| crystal | case | functional | remark | result |
|---|---|---|---|---|
| 180° domain wall on (100) in polar orthorhombic (Pca21) HfO2 | 0% a-axis and -1.5% b-axis strain transverse to the polar axis, tetragonal pattern maintained, polar layers half a cell out of registry | r2SCAN meta-GGA | not checked against measurements | DW energy 458.2 mJ/m²; energy barrier for collective wall migration by one step (O remains in its cation tetrahedron) 4.6 mJ/m²; polarisation change across the wall, with oxygen remaining in its cation tetrahedron 109.1 μC cm⁻² |
| the 180° domain wall on (21-30) in wurtzite SiC | an IDB* with a kink every 2½ cells, whose step moves those kinks, at -4% biaxial strain across the polar axis | r2SCAN+rVV10 | not checked against measurements | DW energy 647 mJ/m²; domain-wall motion barrier per unit wall area 480.8 mJ/m²; depinning field for rigid motion of the whole domain wall at 0 K 42 MV/cm; polarization change across the domain wall 420.6 μC cm⁻² |
| 180° domain wall on (010) in polar orthorhombic (Pca21) ZrO2 | with the tetragonal pattern reversed and the polar layers in register, which is locally Pbca, strained across the polar axis by 0% along a and -1.5% along b | HSE06 on r2SCAN+rVV10 geometries | not checked against measurements | DW energy -17.7 mJ/m²; barrier for the whole wall to move one step with oxygen crossing the cation plane 201.8 mJ/m² |
| 180° polarization domain wall on (31-40) in wurtzite-structure GaN | IDB* with kinks 3.5 u.c. apart, migration step = shift of the existing kinks, +1% biaxial strain ⊥ c | r2SCAN+rVV10 | not checked against measurements | DW energy 358.7 mJ/m²; domain-wall motion barrier per unit wall area 142.3 mJ/m²; depinning field for rigid motion of the whole domain wall at 0 K 25 MV/cm; polarization change across the domain wall 260.7 μC cm⁻² |
| 180° domain wall on (11-20) in R3c LiNbO3 | 180° Y wall under +3% basal-plane biaxial strain | r2SCAN meta-GGA | not checked against measurements | DW energy 157 mJ/m²; domain-wall motion barrier per unit wall area 35.4 mJ/m²; polarization change across the domain wall 158.5 μC cm⁻² |
| the 180° domain wall on (10-10) in wurtzite Ga0.685Sc0.315N | the zigzag inversion boundary IDB*, one random arrangement of 216 sites | HSE06 on r2SCAN+rVV10 geometries | not checked against measurements | DW energy 195 mJ/m²; average barrier to domain-wall displacement by one step with the wall constrained to stay planar 344 mJ/m² |
| 180° polarization domain wall with (110) as its wall plane in ferroelectric tetragonal BaTiO3 | with a and b clamped to SrTiO3 | LDA on r2SCAN+rVV10 geometries | not checked against measurements | DW energy 24.2 mJ/m² |
| 180° polarization domain wall on (10-10) in wurtzite-structure CuI | IDB* polarity boundary, zigzag orientation | DFT (PBEsol) | not checked against measurements; sensitive to the k-mesh; a lower form on the path isn't counted | DW energy -16.2 mJ/m² |